GGA-PBEsol predicts that a neutral magnesium vacancy in monoclinic ordered Ba₂.₅Sr₂.₅Mg in C2/m (36-atom host supercell, chemical potentials taken from the elemental phases) has a formation enthalpy of 0.64 eV.